Calculated properties

hybrid DFT (HSE06) gives tetragonal U₂Fe₂Ga (P4/mbm, #127) a density of electronic states g(E) within roughly 0.2 eV on either side of the Fermi level of 0.830 states/eV per atom.
DFT (LDA) gives hexagonal Ni₇Sn (P6̄m2, #187) a density of electronic states g(E) within roughly 0.2 eV on either side of the Fermi level of 1.577 states/eV per atom, a near-EF spin polarization of -52.68 %, a largest local spin magnetic moment μ_spin of 0.467 Bohr magnetons, a magnetocrystalline anisotropy K per atom (K > 0 for an easy axis) of -0.005 meV per atom, an E_MCA/V (easy axis positive) of -0.079 MJ/m³ and an orbital moment of the most magnetic element of 0.024 Bohr magnetons.
r2SCAN-L gives SnTe2 (P63mc) (-1% biaxial strain in the (0001) plane) a density of electronic states g(E) within roughly 0.2 eV on either side of the Fermi level of 0.387 states/eV per atom.
DFT-PBEsol gives tetragonal PrMnTiSn₂ (I4̄m2, #119) (remark: doubtful) a density of electronic states g(E) within roughly 0.2 eV on either side of the Fermi level of 1.982 states/eV per atom, a near-EF spin polarization of 53.52 % and a largest local spin magnetic moment μ_spin of 2.904 Bohr magnetons.
DFT (r2SCAN) predicts that RuPtP (F-43m) (-1% biaxial strain in the (110) plane) has a density of electronic states g(E) within roughly 0.2 eV on either side of the Fermi level of 0.324 states/eV per atom, a ⟨vF⟩ of 8.911 10⁵ m/s, a strain energy per atom of 3.447 meV per atom and a ⟨σ∥⟩ (tension positive) of -3.896 GPa.
optB88-vdW predicts that rhombohedral Zr₂GaB (R3̄m, #166) has a density of electronic states g(E) within roughly 0.2 eV on either side of the Fermi level of 0.494 states/eV per atom and a ⟨vF⟩ of 4.417 10⁵ m/s.
LDA (VWN) predicts that tetragonal Rh₆IrPt (P4/mmm, #123) has a density of electronic states g(E) within roughly 0.2 eV on either side of the Fermi level of 1.290 states/eV per atom.
AM05 gives monoclinic Mo₂S₃ (P2₁/m, #11) (ε_biax = +2.25% in the (001) plane, all other strains zero) (remark: doubtful: the average over energy may be far from the value at the Fermi level itself, and can even change the other way) a density of electronic states g(E) within roughly 0.2 eV on either side of the Fermi level of 0.447 states/eV per atom.
DFT-PBEsol gives cubic ordered Ta₀.₂₅Nb₀.₇₅B (Pm3̄m, #221) (under uniaxial strain of +0.8% in the [110] direction) a density of electronic states g(E) within roughly 0.2 eV on either side of the Fermi level of 0.215 states/eV per atom, a strain energy per atom of 0.858 meV per atom and a uniaxial tensile stress (negative in compression) of 2.864 GPa.
DFT-PBEsol predicts that MnSi2 (Fm-3m) has a density of electronic states g(E) within roughly 0.2 eV on either side of the Fermi level of 0.784 states/eV per atom, a ⟨vF⟩ of 4.148 10⁵ m/s, a near-EF spin polarization of -23.03 % and a largest local spin magnetic moment μ_spin of 1.356 Bohr magnetons.
DFT (r2SCAN) gives monoclinic ordered La₂Rh₂Al₀.₅In₀.₅ (C2/m, #12) a density of electronic states g(E) within roughly 0.2 eV on either side of the Fermi level of 0.725 states/eV per atom.
DFT (r2SCAN) gives Sn2GeSiP4 (I-4) a density of electronic states g(E) within roughly 0.2 eV on either side of the Fermi level of 0.144 states/eV per atom.
r2SCAN+rVV10 gives Ge3S4Te2 (P3m1) a density of electronic states g(E) within roughly 0.2 eV on either side of the Fermi level of 0.463 states/eV per atom.
DFT (r2SCAN) gives ScNbBi (I4/mmm) (on the lattice of ScZrBi) a density of electronic states g(E) within roughly 0.2 eV on either side of the Fermi level of 0.735 states/eV per atom.
hybrid DFT (HSE06) gives tetragonal Y₂MnNi₄As₃ (P4̄m2, #115) (in the unit cell of Y₂MnNi₄P₃) a density of electronic states g(E) within roughly 0.2 eV on either side of the Fermi level of 0.326 states/eV per atom, a near-EF spin polarization of 1.06 % and a largest local spin magnetic moment μ_spin of 3.825 Bohr magnetons.
WC predicts that LuGa2Al2 (I4/mmm) has a density of electronic states g(E) within roughly 0.2 eV on either side of the Fermi level of 0.389 states/eV per atom.
DFT (r2SCAN) predicts that γ''-NbNi₃ (+1.5% isotropic strain within the (001) plane) has a density of electronic states g(E) within roughly 0.2 eV on either side of the Fermi level of 0.412 states/eV per atom, a ⟨vF⟩ of 4.134 10⁵ m/s, a strain energy per atom of 4.982 meV per atom and a ⟨σ∥⟩ (tension positive) of 4.457 GPa.
DFT-PBEsol gives cubic ZrCu₄Cd (F4̄3m, #216) a density of electronic states g(E) within roughly 0.2 eV on either side of the Fermi level of 0.225 states/eV per atom, an isotropic shear modulus μ (Hill approximation) of 70.11 GPa, a Hill Young's modulus EH of 181.5 GPa, an elastic constant C11 of 221.5 GPa, an elastic constant C12 of 110.2 GPa and an elastic constant C44 of 81.80 GPa.
DFT-PBEsol gives hexagonal PtNi₇ (P6̄m2, #187) (+1.2% isotropic strain within the (0001) plane) a density of electronic states g(E) within roughly 0.2 eV on either side of the Fermi level of 1.946 states/eV per atom, a near-EF spin polarization of -80.15 %, a largest local spin magnetic moment μ_spin of 0.719 Bohr magnetons and a ⟨σ∥⟩ (tension positive) of 4.666 GPa.
DFT (r2SCAN) predicts that ZnAl5 (Cmmm) (on the lattice of ZnGa5) has a density of electronic states g(E) within roughly 0.2 eV on either side of the Fermi level of 0.376 states/eV per atom.
DFT (LDA) predicts that WTaMoCo5 (Cm) (on the lattice of WTaMoRu5) has a density of electronic states g(E) within roughly 0.2 eV on either side of the Fermi level of 1.241 states/eV per atom and a largest local spin magnetic moment μ_spin of 0.000 Bohr magnetons.
DFT-PBEsol gives Zr5C4O (R-3m) a density of electronic states g(E) within roughly 0.2 eV on either side of the Fermi level of 0.298 states/eV per atom, an isotropic shear modulus μ (Hill approximation) of 154.1 GPa, a Hill Young's modulus EH of 376.2 GPa, an elastic constant C11 of 441.0 GPa, an elastic constant C12 of 112.1 GPa and an elastic constant C13 of 130.4 GPa.
DFT-PBEsol predicts that orthorhombic MnAu₅ (Amm2, #38) (remark: not the ground state) has a density of electronic states g(E) within roughly 0.2 eV on either side of the Fermi level of 0.413 states/eV per atom, a near-EF spin polarization of -24.83 % and a largest local spin magnetic moment μ_spin of 4.044 Bohr magnetons.
mBEEF gives Mn2CuC (R-3m) a density of electronic states g(E) within roughly 0.2 eV on either side of the Fermi level of 0.394 states/eV per atom, a ⟨vF⟩ of 3.365 10⁵ m/s, a near-EF spin polarization of -60.83 % and a largest local spin magnetic moment μ_spin of 2.919 Bohr magnetons.
DFT-PBEsol gives orthorhombic MoFe₃ (Pmmn, #59) a density of electronic states g(E) within roughly 0.2 eV on either side of the Fermi level of 1.210 states/eV per atom, a near-EF spin polarization of -17.83 % and a largest local spin magnetic moment μ_spin of 0.619 Bohr magnetons.
HSE12 gives tetragonal TiPt₂Al (P4/mmm, #123) a density of electronic states g(E) within roughly 0.2 eV on either side of the Fermi level of 0.288 states/eV per atom, a ⟨vF⟩ of 6.321 10⁵ m/s, a Poisson's ratio (Hill) of 0.306, a speed of sound (longitudinal, polycrystalline) of 5.103 km/s, a speed of sound (shear waves, polycrystal) of 2.697 km/s and a Debye temperature derived from elastic moduli of 367.4 K.
DFT (r2SCAN) predicts that tetragonal CoNi₅Si₃ (I4̄m2, #119) (in the unit cell of CoPt₅Si₃) has a density of electronic states g(E) within roughly 0.2 eV on either side of the Fermi level of 0.557 states/eV per atom, an isotropic shear modulus μ (Hill approximation) of 37.81 GPa, a Hill Young's modulus EH of 94.51 GPa, an elastic constant C11 of 121.2 GPa, an elastic constant C12 of 31.08 GPa and an elastic constant C13 of 38.22 GPa.
r2SCAN+D4 gives rocksalt CdO (-0.8% isotropic strain within the (001) plane) a density of electronic states g(E) within roughly 0.2 eV on either side of the Fermi level of 0.040 states/eV per atom.
LAK gives BiVF6 (R-3) (remark: doubtful: the run may have ended in a false, metastable or unconverged electronic or spin state) a density of electronic states g(E) within roughly 0.2 eV on either side of the Fermi level of 0.970 states/eV per atom and a near-EF spin polarization of 100 %.
SCAN gives tetragonal NbIrCuAl (P4₂/mmc, #131) a density of electronic states g(E) within roughly 0.2 eV on either side of the Fermi level of 0.454 states/eV per atom.
mTASK predicts that tetragonal FeNi₂Ga (P4/mmm, #123) has a density of electronic states g(E) within roughly 0.2 eV on either side of the Fermi level of 0.367 states/eV per atom, a ⟨vF⟩ of 5.112 10⁵ m/s, a near-EF spin polarization of -8.67 % and a largest local spin magnetic moment μ_spin of 3.043 Bohr magnetons.
DFT (r2SCAN) gives Rh7Sn (Fm-3m) a density of electronic states g(E) within roughly 0.2 eV on either side of the Fermi level of 0.961 states/eV per atom.